alpha-Al2O3 [R-3c], F on O's site next to a vacancy of Al, charge 0, spin 1, about C1 symmetry, nucleus: Al with 6 O at 1.85 to 1.99 Å, 1.86 Å from the atom with the most spin by HSE06 (remark: the isotropic part lacks core polarization) → a_iso(²⁷Al) -9.95 MHz, ²⁷Al dipolar hyperfine coupling b (A∥ = a_iso + 2b) 0.70 MHz
wurtzite aluminum nitride [P6_3mc], (C_N + V_N) complex, charge -1, spin 1/2, about Cs symmetry, nucleus: Al with 3 N at 1.89 to 1.91 Å, 3.07 Å from the atom with the most spin by HSE06 (remark: the isotropic part lacks core polarization) → a_iso(²⁷Al) 191 MHz, ²⁷Al dipolar hyperfine coupling b (A∥ = a_iso + 2b) 14.2 MHz